DFT results

Compound & Space group & System & observed & Theory & Calculated band gap [eV] \\
\hline
FrGaP & Immm & (100) surface, 5.8 Å film & - & r²SCAN+SOC & 0.00 \\
Ti$_6$TlSnC$_2$ & No. 225 & - & - & DFT (PBEsol) & 0.00 \\
TeSe2 & R-3m & sheet, 3 layers & - & rVV10 & 0.15 \\
BiSe$_2$ & No. 12 & - & - & DFT-LDA & 0.62 \\
(001) tetragonal scheelite LuNbO$_4$ surface & - & 10.7-Å-thick slab & - & HSE06 hybrid DFT & 5.33 \\
(11-20) Ti$_2$V$_2$CN$_3$ surface & No. 166 & 7.4-Å-thick slab & - & r2SCAN meta-GGA & 0.00 \\
RhInBi & No. 216 & - & - & HSE06 hybrid DFT & 0.00 \\
Fe4Pt4Ni & I4/mmm & (100) surface, 8.1 Å film & - & PBEsol+DMFT & 0.00 \\
Ga$_2$AlB$_2$As$_5$ & No. 160 & - & - & HSEsol & 0.90 \\
(001) Mg$_8$Ga surface & No. 139 & 4.4-Å-thick slab & - & DFT (PBEsol) & 0.00 \\
Sc2Pt4AlGe & Amm2 & - & - & r²SCAN+SOC & 0.00 \\
Nb$_2$O$_5$ & No. 2 & - & Nb2O5 (U3O8 type): band gap 3.3 eV & GW (G0W0@r²SCAN) & 3.74 \\